Compound	Symmetry	System	Functional	Remark	Result
NbFeIrNi	No. 47	-1.5% (001) biaxial strain	PET-OMat-S (machine-learned potential)	-	mean atomic volume 13.3 Å3/atom
MoSn$_2$	No. 70	-	PET-OMat-S (machine-learned potential)	-	formation enthalpy 0.01 eV per atom
LuOF	R-3m	-	HISS	-	mean atomic volume 12.4 Å3/atom
TaMoCo$_5$Pt	No. 38	-	EAM (force field)	doubtful: it relaxed to a cell whose proportions differ from the given one's by over 8%	mean atomic volume 12.7 Å3/atom
CsNiO$_2$	No. 63	without spin polarization	HSE06 hybrid DFT	-	theoretical band-gap energy 0.00 eV
AgZn$_2$GaTe$_4$	No. 121	-	DFT (PBEsol)	-	formation enthalpy -0.31 eV per atom
Cd6S2Se3Te	Cm	+0.8% biaxial strain in the (001) plane	HSE06 hybrid DFT	-	longest Se bond length in the first coordination shell 2.700 Å; out-of-plane strain normal to (001) -0.946 %
AlB2-type hafnium diboride	-	under uniaxial strain of +1% in the [0001] direction	CHGNet 0.3.0 (machine-learned potential)	-	E$_{strain}$ 0.732 meV per atom; longitudinal stress in uniaxial tension (+) or compression (−) 2.318 GPa
Cu$_5$Ag$_5$Sn$_2$	No. 47	in the Ag$_5$Pd$_5$Sn$_2$ lattice	DFT (PBEsol)	-	density of states within about 0.4 eV of the Fermi energy 0.302 states/eV per atom
Mn$_3$Cu$_5$	No. 10	-	DFT (PBEsol)	-	mean atomic volume 11.8 Å3/atom
CuGaSiTe$_4$	No. 82	-	PBEsol+D3(BJ)	-	Hill-averaged shear modulus G$_H$ 23.29 GPa; Young's modulus E in the Hill approximation 59.69 GPa; elastic modulus C$_{11}$ 68.54 GPa; elastic modulus C$_{12}$ 28.54 GPa; elastic modulus C$_{13}$ 38.59 GPa
Ga8P7Sb	I-42m	+0.8% biaxial strain in the (001) plane	HSE06 hybrid DFT	-	theoretical band-gap energy 1.90 eV
Ac$_2$SeH$_4$	No. 166	in the Ac$_2$SH$_4$ lattice	SevenNet-0 (machine-learned potential)	-	elastic modulus C$_{44}$ 15.52 GPa; VRH Poisson's ratio 0.394; polycrystalline longitudinal sound velocity 3.655 km s⁻¹; polycrystalline transverse sound velocity 1.531 km s⁻¹; θ$_D$ from the mean sound velocity 201.0 K
PbGe2Te3	P21/m	-	BLYP	doubtful: it includes the strain energy of another functional's geometry	formation enthalpy 0.00 eV per atom
Rb2MnBr4	Fmmm	-2% uniaxial strain along [001]	r2SCAN meta-GGA	-	longest Br bond length in the first coordination shell 2.681 Å; average lateral strain 0.587 %
ordered SnMgS$_{0.5}$Se$_{1.5}$	No. 156	-	GW (G0W0@HSE06)	-	theoretical band-gap energy 1.84 eV